DFT-r2SCAN gives cubic Ba1 Pd4 Y1 (space group F-43m) a reflectivity at 589 nm of 55.71 %, an index of refraction n for 589 nm light of 2.863, an extinction coefficient k at 589 nm of 3.307, an index of refraction n for 193 nm light of 1.009 and an extinction coefficient k at 193 nm of 1.676.
DFT-r2SCAN gives orthorhombic C1 Ti3 (space group Pnma) a mean atomic volume of 13.3 Å3/atom.